DFT results

Q: What does SevenNet-0 (machine-learned potential) give for the (11-20) CaLaPTe surface (R3m) (10.8 Å film)?
A: The surface energy is 0.80 J/m2.

Q: What does PBEsol give for YSnSi (Fdd2) (remark: doubtful: the cell and its end members may not have kept one structure)?
A: The energy of mixing from YSi2 and YSn2 in the I41/amd structure is 77.78 meV/atom.

Task: estimate the MS-PBEl result for the (110) surface of MgLaYAg intermetallic (P4mm) (10.6 Å film) (remark: doubtful: it includes the strain energy of another functional's geometry).
Answer: surface energy 0.90 J/m2

Task: estimate the HSE06 result for the (110) surface of GeSi2 (I41/amd) (9.6 Å film, hydrogen-capped).
Answer: electron affinity 3.43 eV

Q: What does r2SCAN give for NaSr<sub>2</sub>Pb<sub>2</sub>B<sub>3</sub>N<sub>6</sub> (Fmmm)?
A: The elastic Debye temperature is 363.1 K.

Task: estimate the optPBE-vdW result for P<sub>Sb</sub> (site 6 of 7) in In<sub>2</sub>Al<sub>6</sub>AsSb<sub>7</sub> (P3m1) (1 in 28).
Answer: calculated gap between filled and empty levels 0.055 eV

Q: What does r2SCAN give for Rb2NaLiCu2As2 (Pm)?
A: The bulk modulus is 22 GPa.

Q: What does HSE06 give for K<sub>2</sub>MoCl<sub>4</sub>Br<sub>2</sub> (C2/m)?
A: The calculated band gap is 1.36 eV.

Q: What does r2SCAN give for the (001) surface of TiNiP (Pnma) (3.4 Å film)?
A: The work function is 3.53 eV.

Task: estimate the r2SCAN result for the (110) surface of RhPd<sub>4</sub>Ni<sub>4</sub> intermetallic (I4/mmm) (11.2 Å film).
Answer: work function 4.84 eV

Task: estimate the r2SCAN result for Zn<sub>La</sub><sup>0</sup> in BaLa<sub>2</sub>Zn<sub>3</sub> intermetallic (P4/mmm) (24-atom cell).
Answer: mean outward shift of the defect site's first shell of neighbours -0.293 Å and largest shift of a host atom 0.755 Å

Q: What does HSE06 give for the (001) surface of NaVF4 (P21/c) (11.0 Å film)?
A: The calculated band gap is 2.99 eV.